Simulation summary

1. substitutional F replacing O at the monoclinic HfO₂ (100) twin boundary, charge +1e, solute coverage 1/1.10 nm⁻²: DFT-PBEsol (remark: not checked against measurements; no finite-size charge correction) segregation energy from a substitutional site in bulk HfO2 (negative if bound) (most stable site) -0.02 eV